Computed values

LaAu2Li2 in I4/mmm, tetragonal ((001)-plane biaxial strain: +0.8%) was studied in AM05, where its calculated band gap equals 0.00 eV.
Within PBEsol+DMFT, gamma-TiAl in P4/mmm, tetragonal (+4.5% shear deformation between [110] and [001]) is found to have a calculated band gap of 0.00 eV. Experiment gives unstrained TiAl (phase not stated) a band gap of 0 eV (metallic, no gap).
Within HSE06, MgPbSnTe3 in P3m1, trigonal is found to have a calculated band gap of 0.43 eV.
Y2SeO6 in I-42m, tetragonal was studied in r2SCAN, where its calculated band gap equals 4.32 eV.
Within WC, AlB2-type TaB2 in P6/mmm, hexagonal (uniaxially strained by +3.6% along [11-20]) is found to have a calculated band gap of 0.00 eV. Experiment gives unstrained TaB2 (P6/mmm) a band gap of 0 eV (metallic, no gap).
Pb5HgSe6 in C2/m, monoclinic was studied in HSE06, where its calculated band gap equals 0.68 eV.
InGaSSe in R3m, rhombohedral (+1.6% biaxial strain in (0001), no Poisson relaxation) was studied in HSE06+D3, where its calculated band gap equals 1.31 eV.
Within HSE06@PBE, KCdGeO3F in P-6m2, hexagonal is found to have a calculated band gap of 2.53 eV.
TiNi3SiGe in P-6m2 was studied in SCAN, where its calculated band gap equals 0.00 eV.
HfZrSnS6 in R-3, rhombohedral was studied in PBE0, where its calculated band gap equals 1.99 eV.
KHg2Cl5 in Immm was studied in HSE06, where its calculated band gap equals 2.43 eV.
Cr2S3Se in P3m1, trigonal (+1% biaxial strain in (0001), no Poisson relaxation) was studied in optB88-vdW (remark: doubtful: the gap is so narrow that the bands may be crossed or inverted), where its calculated band gap equals 0.06 eV.
Within HSE06, Pb3Nb2O8 in R-3m (on the lattice of Ba3Nb2O8) is found to have a calculated band gap of 4.36 eV. Experiment gives unstrained Pb3Nb2O8 (phase not stated) a band gap of 2.72 eV.
Within PBEsol, Fe2PdNi6 in C2/m, monoclinic is found to have a calculated band gap of 0.00 eV.
β-PbO (uniaxially strained by +1.6% along [001]) was studied in HSE06+D3, where its calculated band gap equals 3.04 eV. As measured, unstrained PbO (massicot (β), Pbcm) has a band gap of 2.8 eV (approximate value).
Within HSE06, TaTi3P2 in I4mm, tetragonal is found to have a calculated band gap of 0.00 eV.
CdZnTe2 in P3m1, trigonal was studied in HSE06@PBE, where its calculated band gap equals 1.57 eV.
AlGaS3 in R3m was studied in r2SCAN0, where its calculated band gap equals 2.37 eV.
Within PBEsol, Ag2CuInS4 in C2 is found to have a calculated band gap of 0.00 eV.
Within HSE06, YScZnIn in P4/nmm is found to have a calculated band gap of 0.00 eV.
Cs2SnF4I2 in I4/mmm, tetragonal was studied in HSE06, where its calculated band gap equals 4.14 eV.
CaTiPb2O6 in F-43m, cubic was studied in PBEsol, where its calculated band gap equals 1.99 eV.
La3In3Se2S4 in P1, triclinic (in the unit cell of Y3In3Se2S4) was studied in LDA, where its calculated band gap equals 0.69 eV.
Within evGW0@r2SCAN, BaSr3O8 in Pmm2, orthorhombic (+1.12% shear deformation between [001] and [100]) is found to have a calculated band gap of 5.38 eV.